{"formula": "bare Mo(110) surface", "case": "Si atom (bonded to 3 H, and to 3 Mo of the surface) of intact adsorbed Si2H6, coverage 0.89 × 10¹⁴ cm⁻²", "xc": "r2SCAN+rVV10", "remark": "partly dissociated, with a bond stretched by over 18%; at best metastable, as a reacted form is lower", "shortest Si–H bond length [Å]": 1.49, "longest Si–H bond length [Å]": 1.71, "shortest Si–Mo_surf bond distance [Å]": 2.51, "max. Si-Mo bond length (adsorbate-substrate) [Å]": 2.58, "vertical offset Δz from the highest non-H atom of the pre-adsorption surface [Å]": 1.9}
{"formula": "bare (-111) surface of monoclinic HfO2", "case": "Si atom (in SiH3; bonded to 3 H, and to O of the surface) of reacted trisilylamine (split into SiH3 (on O) and H6NSi2 (on Hf)), coverage 0.76 × 10¹⁴ cm⁻²", "xc": "r2SCAN+rVV10", "remark": "other products may be lower", "shortest Si–H bond length [Å]": 1.48, "longest Si–H bond length [Å]": 1.49, "d(Si–O_surf) [Å]": 1.64, "vertical offset Δz from the highest non-H atom of the pre-adsorption surface [Å]": 1.5}
{"formula": "bare α-Al2O3(0001)", "case": "Si atom (bonded to 2 H and 2 Cl) of intact adsorbed SiH2Cl2, coverage 0.73 per nm²", "xc": "r2SCAN+rVV10", "remark": "at best metastable, as a reacted form is lower", "shortest Si–H bond length [Å]": 1.46, "longest Si–H bond length [Å]": 1.47, "shortest Si–Cl bond length [Å]": 2.09, "longest Si–Cl bond length [Å]": 2.10, "vertical offset Δz from the highest non-H atom of the pre-adsorption surface [Å]": 2.8}
{"formula": "am-InGaZnO4 with a surface OH concentration of 6.9 per nm²", "case": "Si atom (bonded to 3 H and N, and to O of the surface) of intact adsorbed SiH3(NMe2), coverage 0.86 × 10¹⁴ cm⁻²", "xc": "r2SCAN+rVV10", "remark": "one small patch, and a learned potential made the glass; the surface is metastable, as it has a lower form; partly dissociated, with a bond stretched by over 18%", "shortest Si–H bond length [Å]": 1.49, "longest Si–H bond length [Å]": 1.55, "Si–N bond length [Å]": 2.07, "d(Si–O_surf) [Å]": 1.72, "vertical offset Δz from the highest non-H atom of the pre-adsorption surface [Å]": 0.1}